{"formula": "GeAlGaO4", "sg": "Cc, no. 9", "xc": "MACE-MPA-0 (machine-learned potential)", "speed of sound (shear waves, polycrystal) [km/s]": 2.793, "Debye characteristic temperature from elastic data [K]": 374.9}
{"formula": "TiCrIr6", "sg": "P4/mmm", "xc": "GGA-PBEsol", "speed of sound (shear waves, polycrystal) [km/s]": 3.411, "Debye characteristic temperature from elastic data [K]": 469.6}
{"formula": "CsKAgSb", "sg": "Ama2", "xc": "PET-OMat-S+D3(BJ) (machine-learned potential)", "speed of sound (shear waves, polycrystal) [km/s]": 1.395, "Debye characteristic temperature from elastic data [K]": 138.4}
{"formula": "WRuNi2", "sg": "P4/mmm", "xc": "HISS", "speed of sound (shear waves, polycrystal) [km/s]": 3.216, "Debye characteristic temperature from elastic data [K]": 464.9}
{"formula": "Rh4Sn3Pb5", "sg": "P-43m, no. 215", "xc": "MACE-MPA-0 (machine-learned potential)", "speed of sound (shear waves, polycrystal) [km/s]": 1.401, "Debye characteristic temperature from elastic data [K]": 163.1}
{"formula": "RbCsAg3AuAs2", "sg": "Cm, no. 8", "xc": "GGA-PBEsol", "speed of sound (shear waves, polycrystal) [km/s]": 1.022, "Debye characteristic temperature from elastic data [K]": 107.6}
{"formula": "Ba3ZnCdSb4", "sg": "Cm, no. 8", "xc": "GGA-PBEsol", "speed of sound (shear waves, polycrystal) [km/s]": 1.842, "Debye characteristic temperature from elastic data [K]": 190.2}
{"formula": "Rb2InLaS4", "sg": "P2/m", "xc": "GGA-PBEsol", "speed of sound (shear waves, polycrystal) [km/s]": 2.235, "Debye characteristic temperature from elastic data [K]": 246.2}